At the r2SCAN meta-GGA level, WOs3 in P63/mmc shows a calculated band gap with spin-orbit coupling of 0.00 eV.
According to r²SCAN+rVV10, Bi2La6Te3Se in #12 has a calculated band gap with spin-orbit coupling of 0.00 eV.